Computed values

β-Si3N4(0001) with 6.0 Cl and 6.0 NH per nm², etch step (*N)2(*NH)SiCl + HF(g) + NH3(g) → (*N)(*NH)SiClF + *NH + NH3(g) (HF breaking the Si-N back bond (to *N), with NH3 as the proton's relay), 1.50 nm² cell
functional: r²SCAN+rVV10
change in outward dipole moment per cell after the reaction step and removal of any gaseous product, relative to the surface before the step: -0.08 e Å

Si(110) with a single fluorine atom chemisorbed on each first-layer silicon atom, etch step F2(g) → F (on a further Si) + F (on the site's neighbour Si), with the surface's Si-Si parted (the first reaction of F2 near the Si-Si chain bond of (*Si)(*SiF)2SiF), lateral cell size: 1.25 nm²
functional: r²SCAN+rVV10
Δμ⊥ per cell (initial surface → TS, outward positive): -0.06 e Å
Δμ⊥ per cell (initial surface → adsorbed products, outward positive): -0.04 e Å

(100)-oriented Si0.5Ge0.5 with a 2×1 surface whose dimer atoms each carry one H, etch step (*Ge)2(*SiH)Ge(OH) + H2O(g) + H2O(g) → (*Ge)(*SiH)Ge(OH)2 + *GeH + H2O(g) (H2O breaking the Ge-Ge back bond, with a second H2O as the proton's relay), lateral cell size: 1.22 nm²
functional: r²SCAN+rVV10
remark: one random arrangement of the alloy
Δμ⊥ per cell (initial surface → TS, outward positive): 0.32 e Å
change in outward dipole moment per cell after the reaction step and removal of any gaseous product, relative to the surface before the step: 0.12 e Å

(101)-oriented alpha-cristobalite SiO2 with a silanol number of 4.9 OH/nm2 (all single silanols), reaction O-GaEt2* + O → O-GaEt(CH2CH2)* + OH (hydrogen abstraction by a radical; following O-H* + GaEt3 → O-GaEt2* + C2H6; the grafted Ga is bonded to one O and one OH of the surface), computational cell spanning 1.63 nm^2
functional: r²SCAN+rVV10
change in outward dipole moment per cell from the pre-reaction to the post-reaction surface (any gaseous product removed): -0.01 e Å

Ge(111), with one Br on each top Ge atom, etch step (*Ge)3GeBr + HF(g) → (*Ge)2GeBrF + *GeH (HF breaking the Ge-Ge back bond), 1.25 nm² cell
functional: r²SCAN+rVV10
remark: other bonds change too; the product probably lies well above its usual form
Δμ⊥ per cell (initial surface → adsorbed products, outward positive): 0.02 e Å